DFT results

compacted SiO$_2$ glass, one He atom, at one supercell's bottleneck, ringed by 6 Si and 6 O atoms and centred 1.85 Å from the nearest atom of the empty host, with a closest He–O contact of 2.13 Å by r²SCAN on r²SCAN+rVV10 geometries (remark: not checked against measurements; the glass is a bond-switching model) → activation energy for permeation, from the gas phase to the top of the easiest path through the glass 0.74 eV, activation energy for diffusion, from the most stable site to the top of the easiest path through the glass 0.68 eV
OSG network (SiCOH) of composition Si$_{27}$C$_{18}$O$_{45}$H$_{54}$ with 1.5 silicon atoms per CH3 group, one N2 molecule, at the bottleneck of one simulation cell, centered 2 Å from the nearest atom of the unperturbed glass, shortest guest–host contact N···H 2.61 Å by r²SCAN on r²SCAN+rVV10 geometries (remark: not checked against measurements; the glass is a bond-switching model; the top is approximate, as no saddle converged) → activation energy for permeation, from the gas phase to the top of the easiest path through the glass 0.21 eV, activation energy for diffusion, from the most stable site to the top of the easiest path through the glass 0.28 eV
sp²-bonded amorphous phase of BN, one He atom, at one supercell's bottleneck, ringed by 9 B and 9 N atoms and centred 2.19 Å from the nearest atom of the empty host, with a closest He–N contact of 2.30 Å by r²SCAN+rVV10 (remark: not checked against measurements; the glass is a bond-switching model) → activation energy for permeation, from the gas phase to the top of the easiest path through the glass 0.34 eV, activation energy for diffusion, from the most stable site to the top of the easiest path through the glass 0.38 eV, ΔE$_{ZPE}$ for the barrier to permeation 0.04 eV